DFT results

tetragonal TiNi14Al (P4/mmm)
functional: r²SCAN
ΔH_f: -0.18 eV atom⁻¹

Mg11Zn4TiS16 (Fmm2)
functional: r²SCAN
remark: the magnetic order is undecided
magnetization M: 0.06 Bohr magnetons per atom

tetragonal Zr2TiN3 (I4/mmm)
functional: r²SCAN
magnetization M: 0.00 Bohr magnetons per atom

trigonal Mo4PoTe7 (P-3m1)
functional: r²SCAN
r2SCAN electronic dielectric constant: 15.72